Computed values

Within r²SCAN, ZrHfO₄ (#119) is found to have a shear modulus of 45 GPa and a Young's modulus of 124 GPa.